CaAuSb [P63/mmc] / DFT-r2SCAN / electric field gradient V_zz at Au 35.3 ×10²¹ V/m² / η_Q(Au) 0.00
ordered Ga₁.₅Al₀.₅O₃ [P1̄], Alᵢ defect, growth conditions giving the lowest defect formation energy / r2SCAN with HSE06 band edges / defect formation energy at the valence band maximum (q = +3) -5.41 eV / defect formation energy at the valence band maximum (q = +2) -1.74 eV / defect formation energy at the valence band maximum (q = +1) 1.62 eV
Ni-Pt-Cu compound NiPt₅Cu₆ [Immm] / r2SCAN + spin-orbit coupling / Ni orbital magnetic moment (spin quantization axis along c) 0.038 μ_B / orbital moment μ_L of Ni for spins parallel to the a axis 0.042 μ_B
strontium palladium silicide (SrPdSi₃) [I4mm], neutral V_Pd defect, palladium-rich environment / DFT-r2SCAN (remark: ends as Si on Pd's site beside a vacancy of Si) / E_f 2.47 eV